Calculated properties

Compound; Symmetry; Case; Functional; Theoretical band gap [eV]; experiment
orthorhombic Ag3Sn; Imm2; (100) face, 7.8 Å thick film; hybrid DFT (HSE06); 0.00; bulk Ag3Sn (Pmmn): band gap 0 eV (a metal, no gap)
hexagonal V4GeSiN2; P-6m2; -; hybrid DFT (HSE06); 0.00; -